At the r2SCAN+rVV10//rev-vdW-DF2 level, cyclo[C(CH₂CH₃)CH(O)CHCHCHCH](ads) + O(ads) → cyclo[C(CH₂CH₂)CH(O)CHCHCHCH](ads) + OH(ads) on Ru(10-15) (remark: not checked against measurements) shows an energy of reaction with all species adsorbed separately of 0.03 eV.
At the rev-vdW-DF2 level, the elementary step CCCCO* + * → CCC* + CO* on Mo(110) (remark: not checked against measurements) shows an energy of reaction with all species adsorbed separately of -0.42 eV.
According to RPBE//r2SCAN+rVV10, the etch step (*Si)SiF3 + *Ge-F → *Si + *Ge + SiF4(g) (SiF4 leaving, with a neighbour's F; once the site has reacted with 2 F2) on Si₀.₅Ge₀.₅(100)-(2×1) with its dimer atoms each bearing one F (site where one silicon atom initially binds three fluorine atoms at 1.56, 1.59 and 1.60 Å and a second silicon at 2.34 Å, in-plane cell area 1.22 nm²) (remark: r2SCAN+rVV10 missed its lab check on desorption; one random arrangement of the alloy) has an overall reaction energy to the desorbed products of -1.20 eV and a ΔE_des of the gaseous product of -0.17 eV.
At the ωB97M-V//r2SCAN+rVV10 level, the reaction [C4H9O3P]H* + Ru(EtCp)(dmpd) → [C4H9O3P]Ru(EtCp)* + Hdmpd (Ru(EtCp)(dmpd) = (2,4-dimethylpentadienyl)(ethylcyclopentadienyl)ruthenium) at a full inhibitor layer of butylphosphonic acid (bound by BuPO3H2 + OH* → PC4H10O3* + H2O; 3.4 per nm²) on a-SiO₂ with a surface OH coverage of 4.1 per nm² (1.45 nm² supercell) (remark: not checked against measurements; one patch of a glass that a learned potential made; the separated products may be too high; the slab has a lower form) shows an E(separated products) − E(separated reactants) of 0.81 eV.
At the optB88-vdW//rev-vdW-DF2 level, the reaction SiF2I* → SiFI* + F* on Si-terminated C54-TiSi2(111) (remark: not checked against measurements) shows an energy of reaction with all species adsorbed separately of 0.40 eV.
According to rev-vdW-DF2, the decomposition of surface-bound AlH₃F to surface-bound AlH₂F and hydrogen adatom on W(110) (remark: this method puts whole depositions too far uphill) has an energy of reaction with all species adsorbed separately of -0.21 eV.
According to optB88-vdW//rev-vdW-DF2, the surface reaction Co(CO)(NO)_ads → Co(NO)_ads + CO_ads at the Co/Si-terminated (100) surface of CoSi (remark: this method puts whole depositions too far uphill) has an energy of reaction with all species adsorbed separately of 0.12 eV.
According to r2SCAN+rVV10//rev-vdW-DF2, the reaction IrO(Me-amd)* → Ir(Me-amd)* + O* on Ir(111) (Me-amd: N,N'-dimethylacetamidinate) (remark: this method puts whole depositions too far uphill) has an energy of reaction with all species adsorbed separately of 0.34 eV.
At the RPBE//rev-vdW-DF2 level, the reaction Rh(CH2CHCH2)3* + H* → Rh(CH2CHCH2)2* + CH3CHCH2* on Rh(211) (remark: this method puts whole depositions too far uphill) shows an energy of reaction with all species adsorbed separately of -1.14 eV.
According to RPBE//rev-vdW-DF2, the decomposition of surface-bound CH₃CH₂C(O)CHCHCHCH to surface-bound CH₃CH₂C(O)CCHCHCH and hydrogen adatom on Co(0001) (remark: not checked against measurements) has an energy of reaction with all species adsorbed separately of -0.03 eV.
According to RPBE//rev-vdW-DF2, the reaction Ti(N(CH3)2)Cl2* → Ti(N(CH3)2)Cl* + Cl* on N/Ti-terminated TiN(100) (remark: this method puts whole depositions too far uphill) has an energy of reaction with all species adsorbed separately of 0.53 eV.
According to RPBE//rev-vdW-DF2, the step Ti(C₂H₅)Cl₃* + H* → TiCl₃* + C₂H₆* on Al₃Ti(110) with Al termination (remark: this method puts whole depositions too far uphill) has an energy of reaction with all species adsorbed separately of -0.76 eV.
According to rev-vdW-DF2, the reaction Mo(CH3NCH2)(N(CH3)2)3* → Mo(N(CH3)2)3* + CH3NCH2* on Mo/N-terminated β-Mo2N(001) (remark: this method puts whole depositions too far uphill) has an energy of reaction with all species adsorbed separately of -1.55 eV.
According to r2SCAN+rVV10, the reaction BCl3 → BCl2* + Cl* on H-passivated Si(100)-2×1 with each dimer atom bonded to one H (1.18 nm² supercell) (remark: not checked against measurements) has a ΔE_r for forming the adsorbed products from the non-interacting reactants, with the surface annealed of -0.18 eV.
According to optB88-vdW//r2SCAN+rVV10, the reaction HfCp2Me2 → C12H15Hf* + H* (by C-H scission; HfCp2Me2 = bis(cyclopentadienyl)dimethylhafnium) on clean (111) facet of Cu (0.88 nm² supercell) (remark: not checked against measurements) has a ΔE_r for forming the adsorbed products from the non-interacting reactants, with the surface annealed of -0.34 eV.
At the r2SCAN+rVV10//rev-vdW-DF2 level, the reaction CCCCC* → CCC* + C2* on Ni/Si-terminated NiSi(111) (remark: not checked against measurements; the surface itself rearranges) shows an energy of reaction with all species adsorbed separately of -0.77 eV.